Simulation summary

1. HF/Si(100) at a coverage of 1.7 HF per nm² (starting from the clean p(2×2) buckled-dimer surface), recoil ejection of F from the surface, PKA: outermost F with 1 F–Si bond to the surface, E_PKA = 6.825 eV, direction: outward normal, cell: 1.18 nm², temperature: 0 K, one trajectory: r2SCAN molecular dynamics kinetic energy of the F along the normal (at 6.76 fs) 5.24 eV, kinetic energy of the F along the normal (at 14.83 fs) 3.39 eV, kinetic energy of the F along the normal (at 23.83 fs) 2.16 eV, kinetic energy of the F along the normal (at 35.83 fs) 1.39 eV, kinetic energy of the F along the normal (at 49.33 fs) 1.05 eV
2. fluorinated monoclinic HfO2(001), with 7.6 bridging F per nm², recoil ejection of F from the surface, one trajectory with 8.735 eV imparted along the outward normal to the topmost atom, F, held to the surface by 2 F-Hf bonds, 1.06 nm² surface cell at 0 K: r2SCAN molecular dynamics (remark: the fragment may still share charge with the slab where its flight was stopped) kinetic energy of the F along the normal (at 55.83 fs) 2.13 eV
3. initially bare TiN(100), then modified (N replaced by 3 F: 5.6 per nm²), recoil ejection of F from the surface, F coordinated to 1 Ti of the surface and sitting 0.02 Å below the top atom, one run after a 8.328 eV kick straight out along the normal, lateral cell area 0.71 nm², 0 K: r2SCAN molecular dynamics (remark: the fragment may still share charge with the slab where its flight was stopped) kinetic energy of the F along the normal (at 54.48 fs) 2.08 eV, kinetic energy of the F along the normal (at 66.41 fs) 1.88 eV
4. rearranged form of amorphous SiO2 with OH, then modified (added HF: 0.7 per nm²), recoil ejection of F from the surface, F coordinated to 1 Si of the surface and sitting 1.47 Å below the top atom, one run after a 9.178 eV kick straight out along the normal, lateral cell area 1.45 nm², 0 K: r2SCAN molecular dynamics (remark: a learned potential made the glass) kinetic energy of the F along the normal (at 5.75 fs) 7.61 eV, kinetic energy of the F along the normal (at 12.3 fs) 5.39 eV, kinetic energy of the F along the normal (at 18.69 fs) 3.88 eV, kinetic energy of the F along the normal (at 27.52 fs) 2.70 eV, kinetic energy of the F along the normal (at 38.02 fs) 2.08 eV, kinetic energy of the F along the normal (at 50.02 fs) 1.78 eV